α-cristobalite SiO2(101) with 4.9 single silanols per nm², reaction O-AlEt2* + OH → O-AlEt(CH2CH2)* + H2O (hydrogen abstraction by a radical; following O-H* + AlEt3 → O-AlEt2* + C2H6; the grafted Al is bonded to one O and one OH of the surface), 1.63 nm² cell / RPBE//r²SCAN+rVV10 (remark: not checked against measurements) / reaction energy (from the separated reactants to the separated products) -1.01 eV / reaction energy (from the separated reactants to the adsorbed products, before desorption) -1.25 eV / desorption energy of the gaseous product 0.23 eV
GeSe glass, reaction Ge-Se + H2O → Ge-OH + H-Se of one molecule with one Ge-Se bond, at one 2.47 Å bond picked as typical, with the attacked Ge bonded to 2 Se and 2 Ge, and the leaving Se to 3 Ge at angles of 111° and 116° to the bond, in the product / r²SCAN+rVV10 (remark: a learned potential made the glass) / Bader charge of the attacked Ge 0.85 e / Bader charge of the leaving Se -0.28 e / Bader charge of the molecule's O -1.24 e / Bader charge of the transferred H -0.04 e
tetragonal germanium dioxide, Si_Ge–V_O pair, charge +1, spin 1/2, about C2v symmetry, nucleus: Ge with 5 O at 1.83 to 1.90 Å, with the most spin, mean of 2 alike / HSE06 (remark: this charge is never the stable one) / quadrupole coupling eQVzz/h of ⁷³Ge 18.3 MHz / field-gradient asymmetry η 0.40 / net spin on the atom (in its Voronoi cell) 0.235 electrons / net s spin on the atom (in its PAW sphere) 0.060 electrons / net p spin on the atom (in its PAW sphere) 0.052 electrons / net d spin on the atom (in its PAW sphere) 0.013 electrons
three-Si-backbonded C dangling bond plus CH3 near the interface between SiO2 and the polar faces of 4H-SiC, 0.9 Å into the 4H-SiC from its (000-1) carbon-face interface with SiO2 (interface 2) / r²SCAN (remark: one site in one model; the site was built around H, so may be tight; a lower structure may be missing; its depth differs with its charge; not checked against measurements) / binding energy (positive if bound) relative to a free CH3 radical (charge 0 before and after) 2.27 eV / binding energy (positive if bound) relative to a free CH3 radical (Fermi level at the VBM of 4H-SiC) 2.27 eV / binding energy (positive if bound) relative to a free CH3 radical (Fermi level at mid-gap of 4H-SiC) 2.27 eV / binding energy (positive if bound) relative to a free CH3 radical (Fermi level at the CBM of 4H-SiC) 1.11 eV
amorphous In-Ga-Zn oxide (In:Ga:Zn = 1:3:6), O atom (bonded to 2 Ga and 2 Zn; 3.06 Å from the defect) at an O vacancy with one H 3.6 Å away (charge -1; as H on metal; the missing O was bonded to 4 Zn; the metals nearest to the vacant site are Zn at 1.6 Å, In at 1.6 Å, Zn at 1.9 Å, Zn at 3.3 Å and Zn at 3.5 Å) / HSE06 on r²SCAN geometries (remark: such values missed their lab check; a learned potential made the glass; metals trap two of the electrons, and in HSE06 such forms are almost never as stable as charge +1; the sign means little, as η is near 1) / quadrupole coupling C_Q of ¹⁷O -3.42 MHz
Si–Si acid hydrolysis of SiH(SiH3)F-SiH3 (silicon cluster model, aqueous, with H3O⁺), 3 additional explicit water molecules, 1 M etchant, associative mechanism / DLPNO-CCSD(T)/CBS//B3LYP-D4 plus ωB97M-V/SMD solvation (remark: this method missed its lab check; probably too high, as the hydronium must stay beside the bond) / Gibbs energy of the reactant complex relative to the separated reactants (25 °C) 39.8 kJ/mol / Gibbs energy of the intermediate relative to the separated reactants (adduct, 25 °C) 67.6 kJ/mol / Gibbs energy of the second transition state relative to the separated reactants (Si-Si breaks and 2 H transfers, 25 °C) 174.8 kJ/mol / Gibbs energy of the product complex relative to the separated reactants (25 °C) -48.5 kJ/mol
Si+Ce co-substituted Hf0.5Zr0.5O2 with the tetragonal P42/nmc structure (cation-site fractions: 6.25% Si, 6.25% Ce), unstressed, disorder represented by a single Hf14Zr14Si2Ce2O64 quasirandom cell / HSE06 (remark: the same calculation in r2SCAN+rVV10 missed its lab check; the tetragonal cell is distorted, and is tetragonal only on average; the cell is held, and may deform if free; linear only in small fields; functionals disagree widely) / mean static permittivity (at fixed strain) 32.7 / lowest principal static permittivity (at fixed strain) 19.4 / middle principal static permittivity (at fixed strain) 39.1 / highest principal static permittivity (at fixed strain) 39.6
BN in F-43m, Cl on N's site, neutral, 1e20 defects/cm³ / HSE06 (partly with r²SCAN force constants) + T-matrix and Boltzmann transport (remark: the same calculation in r2SCAN missed its lab check; from a small supercell, whose images affect the defect strongly) / lattice thermal conductivity at 200 K 798 W/(m K) / lattice thermal conductivity at 400 K 296 W/(m K) / lattice thermal conductivity at 600 K 235 W/(m K)